Computed values

amorphous SiO₂ surface with an OH density of 4.1 nm⁻², Mo(CO)6 adsorbed on a full inhibitor layer of 1,3-dimethylimidazol-2-ylidene (bound by IMe + H* → C5H9N2*; 0.7 per nm²), 1.45 nm² surface unit cell by transition-state theory on r²SCAN+rVV10 (remark: not checked against measurements; one patch of a glass that a learned potential made; the slab has a lower form; with estimated vibrations) => molecular desorption activation energy from the local Arrhenius slope at 250 °C 0.54 eV, log10 of the desorption prefactor of the molecularly adsorbed species in s⁻¹ at 250 °C 16.4, log10 of the molecular desorption rate constant in s⁻¹ at 150 °C 9.9, log10 of the molecular desorption rate constant in s⁻¹ at 250 °C 11.2, log10 of the molecular desorption rate constant in s⁻¹ at 350 °C 12.0
amorphous Ta₂O₅ surface with an OH density of 4.7 nm⁻², HfCl4 adsorbed on a full inhibitor layer of aniline (bound by aniline + OH* → C6H6N* + H2O; 3.9 per nm²), 1.27 nm² surface unit cell by transition-state theory on r²SCAN+rVV10 (remark: not checked against measurements; one patch of a glass that a learned potential made; the slab has a lower form; with estimated vibrations) => molecular desorption activation energy from the local Arrhenius slope at 250 °C 0.62 eV, log10 of the desorption prefactor of the molecularly adsorbed species in s⁻¹ at 250 °C 17.5, log10 of the molecular desorption rate constant in s⁻¹ at 150 °C 10.0, log10 of the molecular desorption rate constant in s⁻¹ at 250 °C 11.5, log10 of the molecular desorption rate constant in s⁻¹ at 350 °C 12.4
bare W(110), trimethylaluminium adsorbed on a full inhibitor layer of aniline (bound by aniline → C6H6N* + ½ H2; 2.0 per nm²), less one molecule per cell,, 1.48 nm² cell by transition-state theory on r²SCAN+rVV10 (remark: not checked against measurements; with estimated vibrations) => molecular desorption activation energy from the local Arrhenius slope at 250 °C 2.21 eV, log10 of the desorption prefactor of the molecularly adsorbed species in s⁻¹ at 250 °C 19.3, log10 of the molecular desorption rate constant in s⁻¹ at 150 °C -7.0, log10 of the molecular desorption rate constant in s⁻¹ at 250 °C -2.0, log10 of the molecular desorption rate constant in s⁻¹ at 350 °C 1.4
OH/NH-covered β-Si₃N₄(0001), with 6.0 OH nm⁻² and 6.0 NH nm⁻², MoO2Cl2 adsorbed on a full inhibitor layer of bis(dimethylamino)dimethylsilane (bound by SiMe2(NMe2)2 + H* → SiC4H12N* + C2H7N; 2.0 per nm²), less one molecule per cell,, 1.50 nm² surface unit cell by transition-state theory on optB88-vdW//r²SCAN+rVV10 (remark: not checked against measurements; the slab has a lower form; with estimated vibrations) => molecular desorption activation energy from the local Arrhenius slope at 400 °C 0.97 eV, log10 of the molecular desorption rate constant in s⁻¹ at 250 °C 7.7, log10 of the molecular desorption rate constant in s⁻¹ at 400 °C 9.8, log10 of the molecular desorption rate constant in s⁻¹ at 550 °C 11.1